Computed values

Pb2CdSnTe4 [Imma, no. 74], ordered Imma structure with 62% unlike-atom pairs by PET-OMat-S (machine-learned potential) → isotropic aggregate VS 1.555 km s⁻¹, Debye characteristic temperature from elastic data 161.2 K
InSb3STe5 [Cm, no. 8] by BEEF-vdW (remark: doubtful) → hole effective mass mh* harmonically averaged over directions 0.319 m_e
Hf2SSe3 [Pm, no. 6] by rev-vdW-DF2 → hole effective mass mh* harmonically averaged over directions 0.260 m_e
Ti3Sn [Pm-3m, no. 221], (001) plane strained biaxially by -0.8% by WC (remark: doubtful) → mean Fermi velocity ⟨vF⟩ 1.848 10⁵ m/s
In2Al5Sb6As [R3m, no. 160], (0001) plane strained biaxially by -4.5% by HSE06 → calculated band gap 0.63 eV
Sr4PbSe5 [I4/mmm, no. 139], lattice fixed to that of Sr4PbS5 by LAK → CBM effective mass 0.21 m_e
Cu2GaMnSe4 [I-42m, no. 121] by PBEsol → formation enthalpy -0.34 eV/atom
FeRh2Al3 [P4/mmm, no. 123] by optB88-vdW → calculated band gap 0.00 eV
Pt5Ni4Co [P4/mmm, no. 123] by PBEsol → mean atomic volume 12.8 Å3/atom
Hf3TiBi2As2 [P-6m2, no. 187] by vdW-DF-cx (remark: doubtful: it includes the strain energy of another functional's geometry) → formation enthalpy -0.64 eV/atom
Cs2CaSnO4 [P-1, no. 2], atomic ordering with P-1 symmetry by r2SCAN → energy relative to the ordered P2/m structure -17.33 meV per atom
PtCuO2 [P2/m, no. 10] by PBE0 → calculated lowest direct bandgap 2.471 eV